Computed values

r2SCAN+rVV10 run on C13H16N4O3 (P-1) finished: electrons per atom (filled shells, N 2p) = 3.6, band centre from the valence band top (filled shells, N 2p) = -4.64 eV
r²SCAN run on Ca6Ag3Zn (P21/m) finished: electrons per atom (filled shells, Ag 4d) = 9.9, band centre from the Fermi level (filled shells, Ag 4d) = -5.17 eV, electrons per atom (filled shells, Zn 3d) = 10, band centre from the Fermi level (filled shells, Zn 3d) = -7.33 eV
r2SCAN+U+rVV10 run on LiTiBr4 (P2/m) finished: electrons per atom (filled shells, Ti 3d) = 2.5, band centre from the valence band top (filled shells, Ti 3d) = -1.95 eV, electrons per atom (filled shells, Br 4p) = 5.5, band centre from the valence band top (filled shells, Br 4p) = -2.39 eV
r2SCAN+rVV10 run on K2NaScCl6 (P2_1/c) finished: electrons per atom (filled shells, K 3p) = 6.0, band centre from the valence band top (filled shells, K 3p) = -10.90 eV, electrons per atom (filled shells, Sc 3d) = 1.5, electrons per atom (filled shells, Cl 3p) = 5.6, band centre from the valence band top (filled shells, Cl 3p) = -1.00 eV
r2SCAN+U run on MnFe(PO4)2 (P21/m) finished: electrons per atom (filled shells, Mn 3d) = 4.9, band centre from the valence band top (filled shells, Mn 3d) = -3.46 eV, electrons per atom (filled shells, Fe 3d) = 5.6, band centre from the valence band top (filled shells, Fe 3d) = -6.06 eV, electrons per atom (filled shells, P 3p) = 1.0, band centre from the valence band top (filled shells, P 3p) = -5.56 eV
r²SCAN run on Ti2Pd3Cu (P4mm) finished: electrons per atom (filled shells, Ti 3d) = 2.8, band centre from the Fermi level (filled shells, Ti 3d) = -2.23 eV, electrons per atom (filled shells, Pd 4d) = 9.2, band centre from the Fermi level (filled shells, Pd 4d) = -3.49 eV, electrons per atom (filled shells, Cu 3d) = 9.7, band centre from the Fermi level (filled shells, Cu 3d) = -3.10 eV
r²SCAN run on Sr2CuFeO3S (P4/nmm) finished: electrons per atom (filled shells, Cu 3d) = 9.8, band centre from the valence band top (filled shells, Cu 3d) = -2.03 eV, electrons per atom (filled shells, Fe 3d) = 5.9, band centre from the valence band top (filled shells, Fe 3d) = -4.92 eV, electrons per atom (filled shells, O 2p) = 5.2, band centre from the valence band top (filled shells, O 2p) = -3.82 eV
r2SCAN+U run on CdInNpBr6 (P-31c) finished: electrons per atom (filled shells, Cd 4d) = 10, band centre from the valence band top (filled shells, Cd 4d) = -8.19 eV, electrons per atom (filled shells, In 5s) = 2.0, band centre from the valence band top (filled shells, In 5s) = -2.38 eV, electrons per atom (filled shells, In 5p) = 0.7, electrons per atom (filled shells, Np 6d) = 1.7
r²SCAN run on RbPO3 (Pnma) finished: electrons per atom (filled shells, Rb 4p) = 6.0, band centre from the valence band top (filled shells, Rb 4p) = -8.10 eV, electrons per atom (filled shells, P 3p) = 1.2, band centre from the valence band top (filled shells, P 3p) = -5.32 eV, electrons per atom (filled shells, O 2p) = 5.1, band centre from the valence band top (filled shells, O 2p) = -2.56 eV
r²SCAN run on Hf3GeAs2 (Immm) finished: electrons per atom (filled shells, Hf 5d) = 3.0, band centre from the Fermi level (filled shells, Hf 5d) = -3.61 eV, electrons per atom (filled shells, Ge 4s) = 1.3, band centre from the Fermi level (filled shells, Ge 4s) = -9.62 eV, electrons per atom (filled shells, Ge 4p) = 3.2, band centre from the Fermi level (filled shells, Ge 4p) = -3.28 eV
r2SCAN+rVV10 run on Fr2CuInCl6 (Fm-3m) finished: electrons per atom (filled shells, Cu 3d) = 9.8, band centre from the valence band top (filled shells, Cu 3d) = -0.70 eV, electrons per atom (filled shells, In 5s) = 0.9, band centre from the valence band top (filled shells, In 5s) = -7.37 eV, electrons per atom (filled shells, In 5p) = 1.4, electrons per atom (filled shells, Cl 3p) = 5.6
r2SCAN+rVV10 run on TlCuZrTeS2 (Cmcm) finished: electrons per atom (filled shells, Tl 6s) = 1.9, band centre from the Fermi level (filled shells, Tl 6s) = -5.68 eV, electrons per atom (filled shells, Tl 6p) = 0.9, electrons per atom (filled shells, Cu 3d) = 9.7, band centre from the Fermi level (filled shells, Cu 3d) = -3.31 eV, electrons per atom (filled shells, Zr 4d) = 2.7